RPBE run on Si at the Σ17 (530)[001] symmetric tilt grain boundary in bcc Mo, one solute atom per 0.87 nm² (remark: only its sign in r2SCAN was checked against measurements) finished: Rice-Wang change in the work of separation per solute atom (negative if embrittling) (solute left where the cleavage finds it) = -0.84 eV
r2SCAN run on Si-I, Zn_Si–H_i pair, charge 0, C1 but nearly Cs symmetry, atom: the defect's H, with 1 Si and 1 Zn as neighbours finished: harmonic zero-point energy with H less that with D = 54 meV
LAK with a full core hole on r²SCAN geometries run on amorphous In-Ga-Zn oxide (In:Ga:Zn = 5:1:6), O atom (neighbours Zn at 2.01 Å (which has 4 O), In at 2.14 Å (5 O), In at 2.23 Å (5 O), In at 2.32 Å (6 O)), defect-free, quenched sample 4, 1 eV broadening, energy scale calibrated to ZnO's measured peak (remark: not checked against measurements; a learned potential made the glass) finished: peak cross-section of the O K-edge absorption (1st of 2 peaks) = 0.98 Mb, peak cross-section of the O K-edge absorption (2nd of 2 peaks) = 0.98 Mb
harmonic transition-state theory on rev-vdW-DF2 run on O-transfer step from adsorbed CH3O to the Rh(211) surface, CH3O* → CH3* + O* (remark: this method missed its lab check on barriers) finished: log10 of the forward rate constant in s⁻¹ (200 °C) = -1.7, log10 of the forward rate constant in s⁻¹ (300 °C) = 0.9, log10 of the forward rate constant in s⁻¹ (400 °C) = 2.8, log10 of the backward rate constant in s⁻¹ (300 °C, per site at unit coverages) = -2.4
HSE06-D3(BJ)//r²SCAN+rVV10 run on amorphous Al2O3 with 7.2 OH per nm², reaction O-H* + MoO2Cl2 → O-MoO2Cl* + HCl at a full inhibitor layer of hexafluoroacetylacetone (enol) (bound by Hhfac + OH* → C5HO2F6* + H2O; 2.7 per nm²), 1.11 nm² cell (remark: not checked against measurements; one patch of a glass that a learned potential made; the slab has a lower form) finished: transition-state energy (relative to the separated reactants) = 1.00 eV, activation barrier (from the adsorbed state) = 1.45 eV, reaction energy (from the separated reactants to the adsorbed products) = 0.19 eV, reaction energy (from the separated reactants to the separated products) = 0.33 eV
a collision-limit estimate on CCSD(T)//PBE0-D3(BJ) run on gas-phase reaction MoFCl4 → MoCl4 + F (remark: not checked against measurements) finished: log10 of an upper bound on the high-pressure rate constant in s⁻¹ (200 °C) = -18.0, log10 of an upper bound on the high-pressure rate constant in s⁻¹ (300 °C) = -12.0, log10 of an upper bound on the high-pressure rate constant in s⁻¹ (400 °C) = -7.8
ωB97X-D3(BJ) run on gaseous Ir(C5Me5)(C2H4)2⁻, doublet, anion of: bis(ethylene)(pentamethylcyclopentadienyl)iridium (remark: more diffuse functions might bind the anion more; the ion is at best metastable) finished: Hirshfeld charge on the Ir atom = 0.20 e, Hirshfeld charge on the pentamethylcyclopentadienyl ligand = -0.53 e, least positive Hirshfeld charge on one ethylene ligand = -0.34 e, most positive Hirshfeld charge on one ethylene ligand = -0.33 e, Hirshfeld spin population on the Ir atom = 0.31, Hirshfeld spin population on the pentamethylcyclopentadienyl ligand = 0.53
r²SCAN+rVV10 run on polar Pca2₁ ZrO2 containing Y on 6.25% of cation sites together with compensating O-site vacancies on 1.56% of O sites, (111) film at 0% biaxial strain, one quasi-random Zr30Y2O63 cell, uniform polarization reversal with oxygen crossing the cation planes, through Pbcm (remark: this method missed its lab check; real films switch at far lower fields) finished: intrinsic coercive field from the path's steepest slope (forward) = 15.9 MV/cm, intrinsic coercive field from the path's steepest slope (backward) = 14.4 MV/cm
scalar-relativistic LDA run on free pair of neutral rhodium and rhenium atoms, lowest electronic state found, relative to the separate atoms (remark: not checked against measurements; lacks spin-orbit coupling, which matters here) finished: interaction energy (1.8 Å apart) = -2.556 eV, interaction energy (2 Å apart) = -4.590 eV, interaction energy (2.2 Å apart) = -4.785 eV
r²SCAN+rVV10 run on AlCl3 on beta-Si3N4 (10-10) having 4.5 NH2/nm² plus 4.5 NH/nm², coverage 0.76 per nm², intact finished: net Bader charge on the adsorbate = -0.02 e, vacuum level shift on adsorption = 1.35 eV
CCSD(T)//ωB97X-D3(BJ) run on gas-phase dissociative ionization e⁻ + ZrCpMe2 → ZrCpMe⁺ + CH3 + 2 e⁻ (remark: not checked against measurements) finished: thermochemical threshold energy at 0 K = 8.81 eV
harmonic transition-state theory on rev-vdW-DF2 run on the reaction CH2C* → CH2* + C* on Cu(111) (remark: this method missed its lab check on barriers) finished: log10 of the forward rate constant in s⁻¹ (200 °C) = -14.5, log10 of the forward rate constant in s⁻¹ (300 °C) = -9.8, log10 of the forward rate constant in s⁻¹ (400 °C) = -6.5, log10 of the backward rate constant in s⁻¹ (300 °C, per site at unit coverages) = 10.6
r2SCAN run on wurtzite AlN in P63mc, interstitial C, charge +4, C3v symmetry, local vibrational mode: the highest of 2, 2-fold degenerate finished: isotope shift of the harmonic wavenumber (¹³C in place of ¹²C at the defect's C) = -34.2 cm-1
r²SCAN+rVV10//rev-vdW-DF2 run on gaseous Ti2(C6H15NSi)2(NMe2)4 in the saturated vapor over solid Ti2(C6H15NSi)2(NMe2)4 (C6H15NSi has SMILES CC[Si]([N-2])(CC)CC), molecular crystal, space group P21/c, 2 formula units per primitive cell (remark: the same calculation in rev-vdW-DF2 missed its lab check on differences between like compounds; melting and decomposition are ignored) finished: mole fraction (at the temperature where the vapor pressure is 1 Torr) = 1
binary-encounter-Bethe (BEB) theory on Hartree-Fock orbitals with an ωB97M-V threshold run on gaseous SiH3(OAc), name: (acetato)silane (remark: not checked against measurements) finished: electron-impact ionization rate coefficient (Maxwellian electrons, kT = 2 eV) = 1.1e-16 m³/s, electron-impact ionization rate coefficient (Maxwellian electrons, kT = 3 eV) = 1.2e-15 m³/s, electron-impact ionization rate coefficient (Maxwellian electrons, kT = 5 eV) = 9.6e-15 m³/s, electron-impact ionization rate coefficient (Maxwellian electrons, kT = 10 eV) = 6e-14 m³/s
r2SCAN run on a-InGaZnO4 cooled at a rate of 3 × 10¹² K/s, Ga atom (bonded to 4 O; 2.96 Å from the defect) at interstitial H (charge -1; as H on metal; nearest metals Zn at 1.5 Å, Ga at 2.5 Å, Ga at 2.7 Å, In at 2.9 Å and Ga at 3.0 Å) (remark: such values missed their lab check; a learned potential made the glass; usually not the lowest form at this charge; includes a lasting rearrangement of the glass) finished: quadrupole coupling C_Q of ⁷¹Ga = -13.0 MHz, field-gradient asymmetry η = 0.35